Calculated properties

With rev-vdW-DF2, we obtain for Mo(CH2CHCH2)Cp(CO)2 adsorbed on Mo(111) (remark: this method missed its lab check; some starts fell apart, so it may be short-lived) an adsorption energy (negative if bound) of -3.90 eV and a formation energy (against Mo(s), CH4(g), H2O(g) and H2(g)) of 8.60 eV.

With PBE0-D3(BJ)//ωB97X-D3(BJ), we obtain for gaseous GaCl(OH)2 (name: chlorodihydroxogallium) (remark: not checked against measurements) a vertical ionization energy of 11.42 eV, an adiabatic ionization energy of 10.93 eV, an adiabatic electron affinity of 1.08 eV and an anion vertical detachment energy of 2.51 eV.

Calculations on an O vacancy (charge +1; the missing O was bonded to 3 In and 1 Zn; nearest metals In at 2.3 Å, In at 2.4 Å, Zn at 2.5 Å, In at 2.8 Å and Ga at 3.0 Å) in amorphous InGaZnO_x (In/Ga/Zn molar ratio 2/1/3) with HSE06 on r2SCAN geometries (remark: not checked against measurements; a learned potential made the glass; this form is never the stable one in HSE06) yield a standard deviation of the whole ESR pattern from In, Ga and H hyperfine splittings of 525.2 mT, a standard deviation of the whole ESR pattern from In, Ga and H hyperfine splittings (without the nucleus that adds most) of 3.7 mT and a participation ratio of the spin (as a share of a cell of about 160 atoms) of 0.034.

With harmonic transition-state theory on optB88-vdW//rev-vdW-DF2, we obtain for the reaction of adsorbed AlH(CH3)2 with adsorbed TiBr4 to give adsorbed AlH(CH3)2Br and adsorbed TiBr3 on Al-terminated γ-TiAl(110) (remark: the same calculation in rev-vdW-DF2 missed its lab check on barriers; a bond is so stretched that an adsorbate may be little more than its pieces; the barrier may be too low, as DFT didn't follow the whole path) a log10 of the backward rate constant in s⁻¹ (300 °C, per site at unit coverages) of 3.8.